{"compound": "rhombohedral Ga5NP3As(11-20) surface", "space_group": "#160", "system": "film 5.6 angstroms in thickness", "method": "r2SCAN+D3(BJ)", "calculated energy gap [eV]": 0.73}